| compound | system | functional | remark | energy of the adsorbed products relative to the separated reactants [eV] | ΔE, separated reactants → separated products [eV] |
|---|---|---|---|---|---|
| non-crystalline HfO2 with 6.7 surface OH groups per square nanometer | reaction O-[C3H9Si]* + HfCp(OMe)3 → O-Hf(C5H5)(OMe)2* + [C3H9Si]OMe (HfCp(OMe)3 = (cyclopentadienyl)trimethoxohafnium) at a full inhibitor layer of (dimethylamino)trimethylsilane (bound by SiMe3(NMe2) + H* → SiC3H9* + C2H7N; 2.5 per nm²), less one molecule per cell,, supercell area of 1.19 nm² | ωB97M-V//r²SCAN+rVV10 | not checked against measurements; one patch of a glass that a learned potential made | -1.48 | -1.31 |